Calculated properties

Crystal  Symmetry  System  Theory  Remark  Result
Ta4Pt4Al3In  P-43m  -  HSE  -  harmonic mean of the directional hole effective masses 0.250 m_e; Voigt–Reuss–Hill shear modulus 89.34 GPa; E_Hill 231.6 GPa; mixing enthalpy with respect to F-43m TaPtAl and F-43m TaPtIn 4.968 meV atom⁻¹; Poisson's ratio (Voigt–Reuss–Hill average) 0.296; isotropic aggregate V_P 4.946 km/s
Pd2Mo (0001)  R-3m  13.4 Å slab  MEAM (force field)  -  surface energy γ 1.11 J/m2
nickel cobaltite (NiCo2O4)  I41/amd  aluminum dopant on a nickel site, 1/4 substitution  r²SCAN  doubtful: it includes the strain energy of another functional's geometry  substitution energy -1.15 eV
ZnInScSe3 (1 1 0)  Cmcm  7.5 Å slab  vdW-DF  -  CBM depth below vacuum 3.33 eV
CoTa4Si (1 0 1)  P4/mcc  5.8 Å slab  HISS  -  D(E) averaged from about 0.2 eV below to about 0.2 eV above E_F 0.436 states/eV per atom
ZrHf2Se2Te4  P3m1  antimony dopant on a selenium site (next to 3 Zr), 1/8 substitution  rev-vdW-DF2  -  D(E) averaged from about 0.4 eV below to about 0.4 eV above E_F 0.246 states/eV per atom
Al5P2As2Sb (0 1 0)  Cm  8.0 Å slab  HSE  -  calculated lowest direct bandgap 1.920 eV
ScCoP  Pnma  (010) surface, 5.6 Å film  PBEsol+DMFT  -  maximum PM-phase persistent d-shell moment 0.261 Bohr magnetons; largest instantaneous d-shell moment m_inst 1.417 Bohr magnetons; quasiparticle mass enhancement factor m*/m_b 1.350